DFT results

amorphous InGaZnO4 of low density (5.24 g/cm³), O atom (bonded to 1 In and 2 Ga; 2.59 Å from the defect) at interstitial H (charge -1; as H on metal; nearest metals In at 1.7 Å, Ga at 2.7 Å, Zn at 3.0 Å, Zn at 3.3 Å and Ga at 3.5 Å)
functional: LAK on r2SCAN geometries
remark: such values missed their lab check; a learned potential made the glass; usually not the lowest form at this charge
NQCC C_Q for ¹⁷O: 5.75 MHz